Simulation summary

We ran PBEsol on Ta$_2$WN$_3$ (space group P$\bar{6}$m2, No. 187) and found that its E$_f$ is -0.96 eV per atom.
We ran MACE-MPA-0 (machine-learned potential) on MoW$_3$Au$_8$ (space group Imm2, No. 44) and found that its E$_f$ is 0.36 eV per atom.
We ran PBEsol on orthorhombic MnCoSi and found that its E$_f$ is -0.49 eV per atom.
We ran PET-MAD-S 1.6+D3(BJ) (machine-learned potential) on Na$_4$Al$_3$GaP$_4$H$_4$ (space group Cm, No. 8) and found that its E$_f$ is -0.56 eV per atom.